[PET-OMAD-S (machine-learned potential)] MgPt4Zn3 [No. 139]: average volume per atom = 14.2 Å³/atom
[GGA-PBEsol] Pd2Pt6Si [No. 71], under uniaxial strain of -1.5% in the [010] direction: average volume per atom = 14.5 Å³/atom